First-principles data

Formula & Symmetry & Case & Functional & Lattice thermal conductivity in its best direction at 300 K by the Boltzmann equation in HSE06 [W/(m K)] & Mean lattice thermal conductivity with one isotope of each element at 300 K by the Boltzmann equation in HSE06 [W/(m K)] & Share of the heat-carrying phonons' scattering that is by four-phonon collisions at 300 K by the Boltzmann equation in HSE06 [%] & Free path beyond which half of the heat is carried at 300 K by the Boltzmann equation in HSE06 [nm] & Lattice thermal conductivity along a at 300 K by the Boltzmann equation in HSE06 [W/(m K)] & Lattice thermal conductivity along b at 300 K by the Boltzmann equation in HSE06 [W/(m K)] & experimental value \\
\hline
zinc-blende ZnSe & F-43m & temperature: 300 & HSE & 19.22 & 20.42 & 16.0 & 102.7 & 19.22 & 19.22 & thermal conductivity 18 W/(m K) (cubic, single crystal) \\